DFT results

Crystal & Space group & Method & Remark & Result \\
\hline
MoO$_{3}$ (100)/NaCl (110) junction & - & r²SCAN+rVV10 with HSE06 band edges & - & valence offset (film less substrate) -1.83 eV; conduction offset (film less substrate) -5.31 eV \\
PtSe$_{2}$ (0001) on a SnO$_{2}$ (100) substrate & - & r²SCAN+rVV10 & - & shortest distance across 2.91 Å; interface dipole -1.22 eV \\
ZrN (100) on a BaCO$_{3}$ (001) substrate & - & r²SCAN+rVV10 & - & shortest distance across 2.37 Å; interface dipole 2.45 eV \\
P6/mmm YGa2(11-20) on P21/c Bi2O3(10-1) & - & r²SCAN+rVV10 & - & shortest distance across 1.93 Å; interface dipole 0.523 eV \\
Xe (100) on a P (010) substrate & - & r²SCAN+rVV10 & - & work of separation 0.164 J/m²; shortest distance across 3.99 Å; interface dipole -0.0653 eV \\
CdZnTe$_{2}$ (110) with a Cr overlayer & - & r²SCAN with HSE06 band edges & this method failed a lab check: a barrier's change between two contacts on one III–V crystal; this method failed a lab check: a barrier's change between two nitrides or other such compounds on Si or Ge & electron barrier 0.406 eV; hole barrier 1.07 eV \\
Sr2YTaO6 & P21/c & DFT (r2SCAN) & - & bulk modulus 150 GPa \\
PtS$_{2}$/BiI$_{3}$ bilayer & - & HSE06 with r²SCAN's spin-orbit shift & - & calculated lower sheet's gap 2.16 eV; calculated upper sheet's gap 2.62 eV \\
CdSe/Cd$_{0.625}$Mg$_{0.375}$Se$_{0.875}$Te$_{0.125}$ interface, pseudomorphic on InP(001) & - & HSE06 with spin–orbit coupling & - & electron barrier from the first layer into the second 0.479 eV; calculated first layer's gap 1.30 eV; calculated second layer's gap 1.67 eV \\
SiGe (110) on a ZnV$_{2}$O$_{6}$ (001) substrate & - & r²SCAN+rVV10 & - & work of separation 0.989 J/m²; shortest distance across 1.70 Å; interface dipole 0.293 eV \\
BeTe (110)/RuAs$_{2}$ (010) junction & - & r²SCAN+rVV10 with HSE06 band edges & - & valence offset (film less substrate) 0.549 eV; conduction offset (film less substrate) 1.93 eV \\
Mg$_{4}$Nb$_{2}$O$_{9}$ (0001) on a SnO (001) substrate & - & r²SCAN+rVV10 & - & work of separation 0.378 J/m²; shortest distance across 3.01 Å; interface dipole 0.400 eV \\
Sr$_{2}$NBr (0001) on a LiF (100) substrate & - & r²SCAN+rVV10 & - & work of separation 0.138 J/m²; shortest distance across 3.02 Å; interface dipole -0.214 eV \\
interface between RuAl (110) and Sr-terminated SrHfO$_{3}$ (101) (orthorhombic perovskite structure) & - & r²SCAN+rVV10 with HSE06 band edges & - & electron barrier 2.36 eV \\
Na$_{2}$HgO$_{2}$ (001) on a Cs$_{2}$SnCl$_{6}$ (100) substrate & - & r²SCAN+rVV10 & - & work of separation 0.198 J/m²; shortest distance across 2.95 Å; interface dipole -0.0293 eV \\
MgF$_{2}$ (100) on a Ca$_{4}$P$_{2}$O (001) substrate & - & r²SCAN+rVV10 & - & work of separation 0.920 J/m²; shortest distance across 2.15 Å; interface dipole 1.55 eV \\